DFT results

LaB7C3N4 (P6_3/m) / DFT (r2SCAN) / formation enthalpy: -0.85 eV/atom
Cd15Zn16AlPTe31 (P1), (10-1)-oriented surface / DFT (r2SCAN) / E_surf: 0.28 J/m²
VNiPt2 (Pmmn) / DFT (r2SCAN) / G: 95 GPa / Young's modulus of elasticity: 255 GPa
LaBiO2Se (I4_1/amd), (116)-oriented surface / DFT (r2SCAN) / VBM depth below vacuum: 4.94 eV
OI-HfO2 / hybrid DFT (HSE06) / computed minimum direct band gap: 6.13 eV / ρ: 10.54 g/cc / formation energy ΔE_cp relative to the most competing phases: 19 meV/atom [experiment: HfO2 (phase not stated): smallest direct gap = 5.9 eV, density = 10.108 g/cm³ (X-ray diffraction)]
Sr2CuVO6 (Fm-3m) / DFT (r2SCAN) / cell volume per atom: 11.3 Å^3/atom
NaBa3CaSiS4 (I-4) / DFT (r2SCAN) / formation enthalpy: -1.91 eV/atom
KSc3O5 (Pnma) / r²SCAN+rVV10 / formation enthalpy: -3.51 eV/atom